DFT results

Cs₂SiS₃ in C2/m by r2SCAN => volume 34 Å³/atom
Pt₂TiS₂Se₄ in Cm by r²SCAN+D3(BJ) => volume 21 Å³/atom
ZnBa₃As₂O in P4/mmm, at 0.5 GPa by r2SCAN => onset of strong absorption (10 per μm) 1.944 eV, reflectance at 589 nm 23.96 %, refractive index at 589 nm 2.799, extinction coefficient at 589 nm 0.539, refractive index at 193 nm 1.524, extinction coefficient at 193 nm 1.677
LiVPO in Pmma by HSE06 => calculated band gap 0.0 eV
YSc2GaN4 in P1, P1 order with 50% unlike pairs by r2SCAN => calculated band gap 1.1 eV
scheelite-type CaSeO₄ by PBEsol => mean electron effective mass 0.54 m_e
C7H3F2N in P21/m, at 4 GPa by HSE06+D3(BJ) (remark: without LO-TO splitting) => highest zone-center phonon frequency 3311 cm-1
VZrS₃Se in Pm, -1.5% uniaxial strain along [010] by rVV10 => net magnetic moment 0.2 μB/atom
Ni₄SnS₄ in I-42m by r2SCAN => formation energy -0.1 eV/atom
W₂Si₃C₅ in Imm2 by r2SCAN => volume 12 Å³/atom
Co₃Cr₂Mn in C2/m by PBEsol+DMFT => largest lasting moment of a d shell in the paramagnet 0.645 μB, largest instantaneous moment of a d shell 2.126 μB, mass enhancement of the quasiparticles 1.549
Sn2Cd3SeTe4 in I4mm by SevenNet-0 (machine-learned potential) (remark: without LO-TO splitting) => highest zone-center phonon frequency 139 cm-1
PdGeS₂Se in C2/m, -0.75% biaxial strain in the (010) plane by rev-vdW-DF2 => mean electron effective mass 0.34 m_e
Ga₂ZnBaGe in F222, F222 order by PBEsol => volume 22 Å³/atom
CdZnMg₂O₄ in P1, P1 order by rev-vdW-DF2 (remark: doubtful: it includes the strain energy of another functional's geometry) => formation energy -2.1 eV/atom
CdHgZn6Te8 in Cm, +1.5% uniaxial strain along [010] by PBEsol => volume 30 Å³/atom
Sr3Nb2TiO9 in P-3m1 by HISS => volume 12 Å³/atom
Ti8CoPd3 in P4/mmm, +3% biaxial strain in the (110) plane, other dimensions held by PBEsol (remark: doubtful) => largest spin moment on one atom 0.674 μB
CoFe₃Y₂Ge₄ in C222 by vdW-DF2 => density of states within about 0.2 eV of the Fermi level 0.788 states/eV per atom, largest spin moment on one atom 0.001 μB
MnNi2 in Cm by SevenNet-0 (machine-learned potential) => bulk modulus 151 GPa
MgSr in Pm-3m by HSE06 => bulk modulus 20 GPa
In2Al3As4Sb in Imm2 by PET-OMat-S (machine-learned potential) => bulk modulus 55 GPa
In₂AuNi₃ in P6/mmm, -2.4% biaxial strain in the (0001) plane by LDA => density of states within about 0.2 eV of the Fermi level 0.756 states/eV per atom, energy relative to the unstrained cell 18.80 meV/atom, mean in-plane stress, positive in tension -8.337 GPa
CoRuCu16 in C2/m by PBEsol => formation energy 0.1 eV/atom